Computed values

r2SCAN meta-GGA run on orthorhombic GaAl2As3 (space group Pmn21, #31), (100) surface, 4.0 Å film finished: CBM depth below vacuum = 3.60 eV
HSE06 hybrid DFT run on Cu2ZnSnSe4 (space group I-42m), Pd substituting for Cu, 1 in 8 finished: calculated HOMO-LUMO energy gap ΔEHL = 0.000 eV
DFT (PBEsol) run on tetragonal Cs2GeF2Cl4 (space group I4/mmm, #139) (remark: doubtful) finished: direction-averaged hole mass mh (harmonic mean) = 1.522 m_0
MACE-MPA-0 (machine-learned potential) run on Ag3PtCu2Al10 (space group Amm2) finished: cell volume per atom = 15.6 Å3/atom